| compound | case | method | remark | segregation-induced change in GB specific resistance [fΩ m²] | area-specific resistance [fΩ m²] | average probability of electron reflection [%] | Landauer conductance per unit cross-sectional area [×10¹⁵ S/m²] |
|---|---|---|---|---|---|---|---|
| Σ = 13 (510)[001] symmetrical tilt grain boundary decorated with chlorine in face-centred cubic Cu | substitutional at Cu site, 1.02 solute atoms/nm² | PBEsol + Landauer transport | the same calculation in r2SCAN missed its lab check on pure metals' clean boundaries; may not be converged | 0.132 | 0.244 | 21.6 | 0.8871 |
| O-doped (11$\bar{2}$1)[1$\bar{1}$00] symmetric tilt grain boundary in hcp Ru | interstitial site, solute coverage 4.77 atoms/nm² | PBEsol + Landauer transport | the same calculation in r2SCAN missed its lab check on pure metals' clean boundaries; the solute changed the boundary's structure | 0.336 | 0.734 | 53.4 | 0.7280 |
| O at the Σ13 (510) symmetric tilt boundary with a [001] tilt axis in bcc molybdenum | interstitial site, solute coverage 3.95 atoms/nm² | LAK + Landauer transport | the same calculation in r2SCAN missed its lab check on pure metals' clean boundaries; the solute changed the boundary's structure; may not be converged | 0.485 | 1.11 | 57.0 | 0.5137 |